{"formula": "(100)-oriented orthorhombic CaVO3 surface", "case": "5.3 Å slab", "xc": "HSE06", "calculated bandgap [eV]": 0.0}